Q: What does the study of adsorption in the RPA (on RPBE's orbitals and r²SCAN+rVV10's structures) give for a (010) slab of K2ZnTe2 (No. 72) (sites: 1)?
A: The H adsorption energy (RPA) is 1.88 eV.

Q: What does RPA, on RPBE's structures give for the (112) surface of BaPd2Cd2 (I4/mmm) (sites: 1)?
A: The H adsorption energy (RPA) is -0.37 eV.

Task: estimate the RPA, on RPBE's structures result for the Cu<sub>4</sub>KS<sub>3</sub> (001) surface (#123) (sites: 1) (remark: relaxed again to a volume 9% larger than its try's).
Answer: H adsorption energy (RPA) 0.29 eV

Q: What does RPA, on RPBE's structures give for the GaPt<sub>3</sub>Si<sub>5</sub> (101) surface (#44) (sites: 2)?
A: The H adsorption energy (RPA) is -0.01 eV, the CO adsorption energy (RPA) is 0.27 eV and the RPA relative adsorption energy E<sub>ad</sub>(H) − E<sub>ad</sub>(CO) is -0.28 eV.

Task: estimate the RPA, on RPBE's structures result for the AlPd<sub>4</sub>MgLi<sub>4</sub> (010) surface (#65) (sites: 2).
Answer: H adsorption energy (RPA) -0.35 eV, CO adsorption energy (RPA) -0.16 eV and RPA relative adsorption energy E<sub>ad</sub>(H) − E<sub>ad</sub>(CO) -0.19 eV

Task: estimate the RPA, on RPBE's structures result for the Ni<sub>2</sub>GeSi (001) surface (#11) (sites: 1).
Answer: H adsorption energy (RPA) -0.24 eV, Cl adsorption energy (RPA) -1.00 eV and E<sub>ads</sub>(H) − E<sub>ads</sub>(Cl) (RPA) 0.77 eV

Q: What does RPA, on RPBE's structures give for the GaCuPt<sub>2</sub> (112) surface (#139) (sites: 1)?
A: The H adsorption energy (RPA) is -0.53 eV.

Q: What does RPA, on RPBE's structures give for the PtTe (001) surface (#129) (sites: 1)?
A: The H adsorption energy (RPA) is 0.38 eV.

Task: estimate the RPA, on RPBE's structures result for the (001) surface of PdGeSb (P21/c) (sites: 2).
Answer: H adsorption energy (RPA) 0.16 eV, CO adsorption energy (RPA) -0.28 eV and RPA relative adsorption energy E<sub>ad</sub>(H) − E<sub>ad</sub>(CO) 0.44 eV

Task: estimate the RPA, on RPBE's structures result for the Ni<sub>2</sub>Sb (001) surface (#129) (sites: 1).
Answer: H adsorption energy (RPA) 0.26 eV, CO adsorption energy (RPA) -0.99 eV and RPA relative adsorption energy E<sub>ad</sub>(H) − E<sub>ad</sub>(CO) 1.25 eV

Q: What does RPA, on RPBE's structures give for the (001) surface of Zr2SiSeS (P4/nmm) (sites: 1)?
A: The H adsorption energy (RPA) is 0.39 eV, the CO adsorption energy (RPA) is -0.45 eV and the RPA relative adsorption energy E<sub>ad</sub>(H) − E<sub>ad</sub>(CO) is 0.84 eV.

Task: estimate the RPA, on RPBE's structures result for the NiAs-type SnPt (10-10) surface (sites: 2).
Answer: H adsorption energy (RPA) -0.09 eV, CO adsorption energy (RPA) -0.07 eV and RPA relative adsorption energy E<sub>ad</sub>(H) − E<sub>ad</sub>(CO) -0.03 eV

Q: What does RPA, on RPBE's structures give for the CuGe<sub>2</sub>As<sub>3</sub> (001) surface (#9) (sites: 1)?
A: The H adsorption energy (RPA) is -0.59 eV.

Q: What does RPA, on RPBE's structures give for the PdV<sub>3</sub> (001) surface (#129) (sites: 1)?
A: The H adsorption energy (RPA) is -0.04 eV.

Q: What does RPA, on RPBE's structures give for the (011) surface of CoP (Pnma) (sites: 1)?
A: The H adsorption energy (RPA) is -0.14 eV, the CO adsorption energy (RPA) is -0.61 eV and the RPA relative adsorption energy E<sub>ad</sub>(H) − E<sub>ad</sub>(CO) is 0.47 eV.

Q: What does RPA, on RPBE's structures give for the NiMg<sub>2</sub>Y (010) surface (#63) (sites: 1)?
A: The H adsorption energy (RPA) is -0.14 eV, the CO adsorption energy (RPA) is -0.19 eV and the RPA relative adsorption energy E<sub>ad</sub>(H) − E<sub>ad</sub>(CO) is 0.04 eV.

Q: What does RPA, on RPBE's structures give for the Au<sub>2</sub>Ta<sub>3</sub>N<sub>2</sub> (0001) surface (#194) (sites: 1)?
A: The H adsorption energy (RPA) is -0.15 eV.

Q: What does RPA, on RPBE's structures give for the (100) surface of Pd2ZnSi (P21) (sites: 1)?
A: The H adsorption energy (RPA) is 0.04 eV.

Task: estimate the RPA, on RPBE's structures result for the Pt<sub>2</sub>Ge (001) surface (#139).
Answer: H adsorption energy (RPA) -0.40 eV, CO adsorption energy (RPA) -0.85 eV and RPA relative adsorption energy E<sub>ad</sub>(H) − E<sub>ad</sub>(CO) 0.45 eV

Q: What does RPA, on RPBE's structures give for the IrRhP (111) surface (#225) (sites: 1)?
A: The H adsorption energy (RPA) is -0.23 eV.

Q: What does the study of adsorption in the RPA (on RPBE's orbitals and r²SCAN+rVV10's structures) give for the (001) surface of Ir2SiTe3 (P21) (sites: 1)?
A: The H adsorption energy (RPA) is -0.55 eV.

Task: estimate the RPA, on RPBE's structures result for the alpha-diplatinum silicide (101) surface (sites: 2).
Answer: H adsorption energy (RPA) 0.08 eV, CO adsorption energy (RPA) -1.00 eV and RPA relative adsorption energy E<sub>ad</sub>(H) − E<sub>ad</sub>(CO) 1.07 eV

Q: What does RPA, on RPBE's structures give for the InPt (10-10) surface (#194) (sites: 1)?
A: The H adsorption energy (RPA) is -0.39 eV, the S adsorption energy (RPA) is -0.42 eV and the E<sub>ads</sub>(H) − E<sub>ads</sub>(S) (RPA) is 0.03 eV.

Q: What does RPA, on RPBE's structures give for the (001) surface of Ru2GaAlGe (I4mm) (sites: 2)?
A: The H adsorption energy (RPA) is -0.27 eV, the CO adsorption energy (RPA) is 0.08 eV and the RPA relative adsorption energy E<sub>ad</sub>(H) − E<sub>ad</sub>(CO) is -0.35 eV.